{"compound": "CoNi2Cu2", "space_group": "R3m", "method": "DFT (r2SCAN)", "remark": "doubtful: it includes the strain energy of another functional's geometry", "heat of formation [eV per atom]": 0.0}